We ran r²SCAN+rVV10 on a free-standing (001) film of 3 cation layers cut from polar orthorhombic (Pca21) HfO2 (polar axis c, with 2 H2O taken up on each face and 1 × (H⁺ taken off on the positive face and H⁺ added on the negative face) per 26 Å² cell) (remark: not checked against measurements) and found that its average M–(μ_2-OH) bond length at the P− surface is 2.18 Å, its average net Bader charge of 2-fold cation-coordinated OH at the negative polar surface is -0.68 e, its mean bond distance of H2O with 1 neighboring cation at the surface with negative polarization charge is 2.25 Å and its avg. Bader partial charge of H2O (bound to 1 cation, negative polar surface) is -0.02 e. When a free-standing (111) film of 5 cation layers cut from polar orthorhombic (Pca21) Hf0.5Zr0.5O2 (polar axis c, Hf and Zr in alternate planes, in-plane lattice relaxed, with areas as cut, with 1 × (OH⁻ added on the positive face and H⁺ added on the negative face) per 45 Å² cell) is calculated with r²SCAN+rVV10 (remark: not checked against measurements), the average M–(μ_2-OH) bond length at the P− surface is 2.19 Å and the average net Bader charge of 2-fold cation-coordinated OH at the negative polar surface is -0.71 e. We ran r²SCAN+rVV10 on the 4-cation-layer rutile (P42/mnm) TiO2(110) slab in vacuum (2×1 cell, with 5 H2O taken up on each face per 38 Å² cell) (remark: not checked against measurements) and found that its ⟨dM–OH⟩ for surface μ_2-OH is 2.00 Å, its average q_Bader of surface OH bound to 2 cations is -0.62 e, its mean Bader charge of surface H2O species with no bonded cation neighbors is 0.01 e, its average M–H2O bond length for surface H2O coordinated to 1 cation is 2.20 Å and its mean Bader charge qB of surface H2O ligands bound to 1 metal centre is 0.01 e. We ran r²SCAN+rVV10 on an unsupported (001) nanosheet comprising 4 cationic layers of t-ZrO2 (P42/nmc) (indexed on a 3.6 × 3.6 × 5.2 Å cell, with 2 H2O taken up on each face per 26 Å² cell) (remark: not checked against measurements; the film left that phase as it relaxed, and what it became depends on the search) and found that its ⟨dM–OH⟩ for surface μ_2-OH is 2.21 Å and its average q_Bader of surface OH bound to 2 cations is -0.69 e.